DFT results

monoclinic SbCH3Cl2 (space group Pm, No. 6) | r2SCAN+rVV10 | ΔEf -0.46 eV atom⁻¹
tetragonal ordered Cs0.5Li1.5CdS2 (space group I-4m2, No. 119) | HSE06 hybrid DFT | ΔEf -1.16 eV atom⁻¹
monoclinic TiTlCl3 (space group C2/c, No. 15), element: Ti | PBEsol+U+V (U and V by linear response) | DFT+U+V bandgap Eg (PBEsol functional) 2.85 eV
monoclinic Al3Re2Si (space group C2, No. 5), non-spin-polarized | r2SCAN meta-GGA | ΔEf -0.37 eV atom⁻¹
rhombohedral W3Zn2O8 (space group R3m, No. 160) | r2SCAN meta-GGA | net magnetization 0.00 μ_B/atom
monoclinic AcGeO2N (space group P21, No. 4) | HSE06 hybrid DFT | ΔEf -2.01 eV atom⁻¹
kaliochalcite (KCu2H3O10S2) | r2SCAN meta-GGA | net magnetization 0.00 μ_B/atom
NiFeF6 (space group Fm-3m) | r2SCAN+U | ρ_calc 3.49 g/cm³ | energy relative to competing phases 56 meV per atom | DOS at EF 0.14 per eV per atom
rhombohedral WMnCa2O6 (space group R3, No. 146) | r2SCAN+U | computed VBM–CBM gap 2.46 eV
monoclinic CsSb2F11 (space group P21/c, No. 14) | r2SCAN+rVV10 | net magnetization 0.00 μ_B/atom
hexagonal Mn2CN2S (space group P-6m2, No. 187) | HSE06 hybrid DFT | computed VBM–CBM gap 2.72 eV
orthorhombic TiAgBS4 (space group Cmcm, No. 63) | r2SCAN meta-GGA | ρ_calc 4.04 g/cm³ | atomisation energy per atom 4.31 eV atom⁻¹ | DOS at EF 0.145 per eV per atom